Computed values

formula; symmetry; system; theory; result
Pd4Au; #71; neutral vacant Pd site (next to 1 Au and 11 Pd), supercell of 35 atoms, under palladium-rich conditions; DFT (PBEsol); E_form 1.4 eV
Au4InSnSb2; #139; Au-site Cd (next to 2 In, 2 Sb and 2 Sn), 1 in every 16 substituted; r2SCAN meta-GGA; "a-axis length 5.700 Å; lattice parameter c 11.50 Å; mean dopant–neighbour distance over the 6 closest atoms 2.984 Å; change in average atomic volume 1.075 %"